a-In-Zn-O (cation ratio In:Zn = 5:1), In atom (bonded to 5 O; 3.49 Å from the defect) at two interstitial H from a split H2 (charge 0; as one H on metal and a hydroxyl; the metals nearest to either H are In at 1.8 Å, Zn at 2.3 Å, In at 2.6 Å, In at 2.8 Å and In at 3.2 Å) by r²SCAN (remark: not checked against measurements; a learned potential made the glass; with the core hole its sign may differ) => ΔEB(In 1s, initial state) with respect to the pristine-film In average -0.21 eV, ΔEB(In 1s, initial state) with respect to the same site in the defect-free cell 0.11 eV
amorphous In-Ga-Zn oxide (In:Ga:Zn = 5:1:3), In atom (bonded to 5 O; 3.41 Å from the defect) at an O vacancy holding two H (charge 0; as two H on metals; the missing O was bonded to 2 In, 1 Ga and 1 Zn; nearest metals Zn at 2.1 Å, Ga at 2.1 Å, In at 2.2 Å, In at 2.3 Å and In at 3.4 Å) by r²SCAN (remark: not checked against measurements; a learned potential made the glass; with the core hole its sign may differ) => ΔEB(In 1s, initial state) with respect to the pristine-film In average 0.23 eV, ΔEB(In 1s, initial state) with respect to the same site in the defect-free cell 0.01 eV
amorphous In-Ga oxide (In:Ga = 2:1), In atom (bonded to 5 O and 1 H; to 6 O without the defect; 2.20 Å from the defect) at an O vacancy holding one H (charge -1; as H on metal; the missing O was bonded to 1 In and 2 Ga; nearest metals Ga at 1.8 Å, Ga at 2.0 Å, In at 2.4 Å, Ga at 2.8 Å and In at 3.1 Å) by r²SCAN (remark: not checked against measurements; a learned potential made the glass; it may ionize in a larger cell; metals trap two of the electrons, and in HSE06 such forms are almost never as stable as charge +1; without the cell's charged background, about 0.2 eV higher per unit of positive charge; with the core hole its sign may differ) => ΔEB(In 1s, initial state) with respect to the pristine-film In average 0.15 eV, ΔEB(In 1s, initial state) with respect to the same site in the defect-free cell -0.21 eV
amorphous oxide with a metal composition of In:Ga:Zn = 2:1:3, In atom (bonded to 6 O; 3.94 Å from the defect) at interstitial H (charge -1; as H on metal; nearest metals Zn at 1.7 Å, Zn at 1.8 Å, Zn at 1.9 Å, Ga at 3.5 Å and In at 3.5 Å) by r²SCAN (remark: not checked against measurements; a learned potential made the glass; usually not the lowest form at this charge; includes a lasting rearrangement of the glass; without the cell's charged background, about 0.2 eV higher per unit of positive charge; with the core hole its sign may differ) => ΔEB(In 1s, initial state) with respect to the pristine-film In average -0.09 eV, ΔEB(In 1s, initial state) with respect to the same site in the defect-free cell 0.10 eV
a-In-Ga-O (cation ratio In:Ga = 1:2), In atom (with a share of the trapped electrons; neighbours O at 2.11, 2.23, 2.27 and 2.30 Å; nearest metal In at 2.82 Å; 4.13 Å from the defect) at interstitial H (charge -1; as a hydroxyl; nearest metals Ga at 2.5 Å, Ga at 2.6 Å, In at 2.7 Å, In at 3.2 Å and Ga at 3.2 Å) by r²SCAN (remark: not checked against measurements; a learned potential made the glass; metals trap two of the electrons, and in HSE06 such forms are almost never as stable as charge +1; without the cell's charged background, about 0.2 eV higher per unit of positive charge; with the core hole its sign may differ) => ΔEB(In 1s, initial state) with respect to the pristine-film In average 0.25 eV, ΔEB(In 1s, initial state) with respect to the same site in the defect-free cell 0.10 eV
amorphous In-Ga-Zn oxide (In:Ga:Zn = 3:2:1), In atom (bonded to 6 O; 3.58 Å from the defect) at an O vacancy (charge +2; the missing O was bonded to 1 In, 2 Ga and 1 Zn; nearest metals Zn at 2.4 Å, Ga at 2.5 Å, In at 2.8 Å, Ga at 2.9 Å and Ga at 3.5 Å) by r²SCAN (remark: not checked against measurements; a learned potential made the glass; without the cell's charged background, about 0.2 eV higher per unit of positive charge; with the core hole its sign may differ) => ΔEB(In 1s, initial state) with respect to the pristine-film In average 0.22 eV, ΔEB(In 1s, initial state) with respect to the same site in the defect-free cell 0.04 eV
a-In-Zn-O (cation ratio In:Zn = 2:1), In atom (bonded to 6 O; to 5 O without the defect; 2.86 Å from the defect) at an O vacancy holding two H (charge +2; as one H on metal and a hydroxyl; the missing O was bonded to 4 In; nearest metals In at 1.9 Å, In at 2.4 Å, In at 2.5 Å, In at 2.9 Å and Zn at 3.5 Å) by r²SCAN (remark: not checked against measurements; a learned potential made the glass; without the cell's charged background, about 0.2 eV higher per unit of positive charge; with the core hole its sign may differ) => ΔEB(In 1s, initial state) with respect to the pristine-film In average 0.44 eV, ΔEB(In 1s, initial state) with respect to the same site in the defect-free cell 0.47 eV
amorphous oxide with a metal composition of In:Ga:Zn = 10:1:1, In atom (bonded to 5 O; 2.58 Å from the defect) at interstitial H (charge +1; as a hydroxyl; nearest metals In at 2.6 Å, In at 2.6 Å, Zn at 2.7 Å, In at 2.8 Å and In at 3.3 Å) by r²SCAN (remark: not checked against measurements; a learned potential made the glass; without the cell's charged background, about 0.2 eV higher per unit of positive charge; with the core hole its sign may differ) => ΔEB(In 1s, initial state) with respect to the pristine-film In average 0.11 eV, ΔEB(In 1s, initial state) with respect to the same site in the defect-free cell 0.03 eV
a-In-Ga-O (cation ratio In:Ga = 3:1), In atom (bonded to 5 O; to 6 O without the defect; 2.34 Å from the defect) at an O vacancy (charge +2; the missing O was bonded to 2 In and 2 Ga; nearest metals Ga at 2.2 Å, Ga at 2.3 Å, In at 2.3 Å, In at 2.4 Å and Ga at 3.6 Å) by r²SCAN (remark: not checked against measurements; a learned potential made the glass; without the cell's charged background, about 0.2 eV higher per unit of positive charge; with the core hole its sign may differ) => ΔEB(In 1s, initial state) with respect to the pristine-film In average 0.11 eV, ΔEB(In 1s, initial state) with respect to the same site in the defect-free cell 0.36 eV
amorphous oxide with a metal composition of In:Ga:Zn = 2:1:1, In atom (bonded to 6 O; 3.89 Å from the defect) at an O vacancy with one H 2.6 Å away (charge -1; as H on metal; the missing O was bonded to 2 In and 2 Zn; the metals nearest to the vacant site are Zn at 1.6 Å, In at 1.9 Å, In at 2.1 Å, Zn at 2.5 Å and Zn at 3.5 Å) by r²SCAN (remark: not checked against measurements; a learned potential made the glass; metals trap two of the electrons, and in HSE06 such forms are almost never as stable as charge +1; without the cell's charged background, about 0.2 eV higher per unit of positive charge; with the core hole its sign may differ) => ΔEB(In 1s, initial state) with respect to the pristine-film In average 0.04 eV, ΔEB(In 1s, initial state) with respect to the same site in the defect-free cell -0.09 eV
amorphous In-Ga-Zn oxide (In:Ga:Zn = 2:1:2), In atom (bonded to 5 O; 3.95 Å from the defect) at an O vacancy holding two H (charge 0; as two H on metals; the missing O was bonded to 1 In, 1 Ga and 1 Zn; nearest metals Ga at 1.7 Å, Zn at 2.1 Å, In at 2.2 Å, Zn at 3.4 Å and Ga at 3.5 Å) by r²SCAN (remark: not checked against measurements; a learned potential made the glass; with the core hole its sign may differ) => ΔEB(In 1s, initial state) with respect to the pristine-film In average -0.18 eV, ΔEB(In 1s, initial state) with respect to the same site in the defect-free cell -0.03 eV
a-In-Zn-O (cation ratio In:Zn = 1:1), In atom (bonded to 5 O; 2.62 Å from the defect) at interstitial H (charge -1; as a hydroxyl; nearest metals In at 2.6 Å, In at 2.7 Å, In at 3.2 Å, In at 3.2 Å and In at 3.4 Å) by r²SCAN (remark: not checked against measurements; a learned potential made the glass; it may ionize in a larger cell; metals trap two of the electrons, and in HSE06 such forms are almost never as stable as charge +1; without the cell's charged background, about 0.2 eV higher per unit of positive charge; with the core hole its sign may differ) => ΔEB(In 1s, initial state) with respect to the pristine-film In average -0.10 eV, ΔEB(In 1s, initial state) with respect to the same site in the defect-free cell -0.04 eV
amorphous In-Ga-Zn oxide (In:Ga:Zn = 1:2:1), In atom (bonded to 6 O; 2.67 Å from the defect) at interstitial H (charge +1; as a hydroxyl; nearest metals Zn at 2.4 Å, Ga at 2.5 Å, In at 2.7 Å, Zn at 2.8 Å and Zn at 2.9 Å) by r²SCAN (remark: not checked against measurements; a learned potential made the glass; without the cell's charged background, about 0.2 eV higher per unit of positive charge; with the core hole its sign may differ) => ΔEB(In 1s, initial state) with respect to the pristine-film In average 0.07 eV, ΔEB(In 1s, initial state) with respect to the same site in the defect-free cell 0.15 eV
amorphous oxide with a metal composition of In:Ga:Zn = 3:1:1, In atom (with a share of the trapped electrons; neighbours O at 2.09, 2.14 and 2.15 Å; nearest metal In at 2.89 Å; 2.1 Å from the defect) at an O vacancy holding one H (charge -1; as H on metal; the missing O was bonded to 4 In; nearest metals In at 2.1 Å, In at 2.1 Å, In at 2.5 Å, In at 2.6 Å and In at 2.8 Å) by r²SCAN (remark: not checked against measurements; a learned potential made the glass; it may ionize in a larger cell; metals trap two of the electrons, and in HSE06 such forms are almost never as stable as charge +1; without the cell's charged background, about 0.2 eV higher per unit of positive charge; with the core hole its sign may differ) => ΔEB(In 1s, initial state) with respect to the pristine-film In average -0.22 eV, ΔEB(In 1s, initial state) with respect to the same site in the defect-free cell 0.22 eV
low-density amorphous InGaZnO4 (5.53 g/cm³), In atom (bonded to 6 O; 2.71 Å from the defect) at interstitial H (charge +1; as a hydroxyl; nearest metals In at 2.7 Å, In at 2.8 Å, In at 3.0 Å, Ga at 3.2 Å and Ga at 3.3 Å) by r²SCAN (remark: not checked against measurements; a learned potential made the glass; includes a lasting rearrangement of the glass; without the cell's charged background, about 0.2 eV higher per unit of positive charge; with the core hole its sign may differ) => ΔEB(In 1s, initial state) with respect to the pristine-film In average -0.09 eV, ΔEB(In 1s, initial state) with respect to the same site in the defect-free cell -0.04 eV
amorphous oxide with a metal composition of In:Ga:Zn = 1:1:4, In atom (with a share of the trapped electrons; neighbours O at 2.08 and 2.13 Å; nearest metal Zn at 2.86 Å; 3.28 Å from the defect) at interstitial H (charge -1; as a hydroxyl; nearest metals Ga at 2.5 Å, Zn at 2.6 Å, Zn at 2.6 Å, Zn at 2.9 Å and Ga at 2.9 Å) by r²SCAN (remark: not checked against measurements; a learned potential made the glass; it may ionize in a larger cell; metals trap two of the electrons, and in HSE06 such forms are almost never as stable as charge +1; without the cell's charged background, about 0.2 eV higher per unit of positive charge; with the core hole its sign may differ) => ΔEB(In 1s, initial state) with respect to the pristine-film In average -0.06 eV, ΔEB(In 1s, initial state) with respect to the same site in the defect-free cell -0.11 eV